DFT results

HfO2 (hafnium oxide) [Pca2_1, orthorhombic], pair made of a carbon dopant on an oxygen site and a magnesium dopant on a hafnium site (CO–MgHf), charge +1, spin 1/2, on the O site with 3 Hf at a mean 2.10 Å, about C1 symmetry, nucleus: O with 1 Mg at 2.03 Å and 3 Hf at 2.14 to 2.22 Å, 3.21 Å from the atom with the most spin | PBEsol on HSE06 geometries (remark: the electron may be partly the host's own) | isotropic ¹⁷O hyperfine coupling a: -8.50 MHz | axial ¹⁷O hyperfine coupling b (A∥ = a + 2b): -2.09 MHz | quadrupole coupling eQVzz/h of ¹⁷O: 1.40 MHz | net spin on the atom (in its Voronoi cell): 0.020 electrons
supported Au_3 cluster on bare RuAl(110), most stable structure that is 3D or stands on the surface | DFT-PBEsol | shortest Au-Au distance within the cluster: 2.61 Å | shortest distance to a surface Al atom: 2.57 Å | net Bader charge on the cluster: -0.97 e | net Hirshfeld spin moment on the cluster: 0.0 μB | adhesion energy against the free cluster frozen in this shape (positive if bound): 6.25 eV
amorphous mixed oxide of indium, gallium and zinc in the atomic proportions 1:2:1, O vacancy holding one H (charge 0; with one electron trapped on metals) | DFT-r2SCAN (remark: not checked against measurements; a learned potential made the glass; such forms are almost never the stable ones; some sites may ionize in a larger cell; some sites have a separate and much higher structure than the next lower charge's) | standard deviation of the whole ESR pattern from In, Ga and H hyperfine splittings (mean over 21 sites): 307.3 mT | standard deviation of the whole ESR pattern from In, Ga and H hyperfine splittings (lowest of 21 sites): 58.0 mT | standard deviation of the whole ESR pattern from In, Ga and H hyperfine splittings (highest of 21 sites): 832.0 mT | scatter (1σ) of the standard deviation of the whole ESR pattern from In, Ga and H hyperfine splittings (over 21 sites): 232.8 mT
diffusion of the pair of substitutional S and a vacancy on Si sites along the coincidence interface of tetragonal WSi2(110) with Ti-terminated TiN(111), surface cell ratio 4:9, misorientation 0.2°, ε1 = 1.2% and ε2 = 0.4% in TiN | DFT-PBEsol (remark: the same calculation in r2SCAN missed its lab check; an idealized interface) | migration barrier (along [-111]): 3.24 eV | migration barrier (in the plane, perpendicular to [-111]): 3.24 eV | migration barrier in the easiest direction minus the bulk's: 2.02 eV | migration barrier in the easiest direction minus the bulk's, plus the segregation energy: 0.24 eV
InGaZnO4 (amorphous), reaction Zn-O + H2 → Zn-H + H-O of one molecule with one Zn-O bond, at one 1.99 Å bond picked for a low product, with the attacked Zn bonded to 4 O, and the leaving O to 1 Ga, 1 Zn and 1 In at angles of 100° and 116° to the bond | transition-state theory on r²SCAN+rVV10 (remark: not checked against measurements; a learned potential made the glass; other bonds change too; reducing the cations instead may be far more favourable; no tunnelling or back reaction) | log10 of the prefactor in s⁻¹ (including the zero-point term, 25 °C): 13.3 | log10 of the prefactor in s⁻¹ (including the zero-point term, 400 °C): 13.4 | log10 of the prefactor in s⁻¹ (including the zero-point term, 900 °C): 13.4
Q³ α-cristobalite SiO2(101) surface (4.9 SiOH nm⁻²), band of the skeletal bend at Ru bonded to six C and O (mixed with the skeletal bend at C bonded to O and Ru; skeletal bend at CH bonded to two C and Ru; one mode per cell) at the reacting site after the step Ru(chd)(CO)3 → Ru(chd)(CO)2* + CO (chd = 1,3-cyclohexadiene), computational cell 1.6 nm² in area | DFT-PBEsol (remark: such values missed their lab check in r2SCAN+rVV10; the product may have lower forms) | harmonic wavenumber: 592 cm-1
m-zirconia, pair made of a lanthanum dopant on a zirconium site and a tantalum dopant on a zirconium site (LaZr–TaZr), charge 0, atom: O with 1 Ta at 1.96 Å and 2 Zr at 2.16 to 2.21 Å, 2.0 Å from the defect | DFT-r2SCAN | Bader charge of O (ground state): -1.26 e | change in the Bader charge of O (from the perfect crystal): 0.04 e
amorphous mixed oxide of indium, gallium and zinc in the atomic proportions 1:4:1, O atom (bonded to 1 In and 2 Ga; 2.70 Å from the defect) at an O vacancy (charge 0; the missing O was bonded to 1 In, 1 Ga and 1 Zn; nearest metals In at 2.3 Å, Zn at 2.3 Å, Ga at 2.6 Å, Ga at 2.6 Å and Zn at 3.2 Å) | DFT-r2SCAN (remark: not checked against measurements; a learned potential made the glass; it may ionize in a larger cell; includes a lasting rearrangement of the glass; with the core hole its sign may differ) | initial-state O 1s binding-energy shift (relative to its element's mean in the defect-free film): -0.12 eV | initial-state O 1s binding-energy shift (relative to the same atom without the defect): -0.27 eV